{"formula": "thermal ALD of molybdenum films on Mo(110) from MoOCl3, with (CH3)2NNH2 as the second reactant", "case": "doses: 10 Pa for 2 s then 100 Pa for 10 s, with 5 s purges", "xc": "a mean-field microkinetic model on optB88-vdW//rev-vdW-DF2 (worse than guessing on published processes)", "remark": "this model missed its lab check; saturation is unsure, as dense layers rebuild the surface; no growth of Mo, with solid C favoured; that may be false, as this functional puts deposition too far uphill; not yet steady", "net per-cycle Mo growth at 300 °C [atoms/nm²]": 0.052}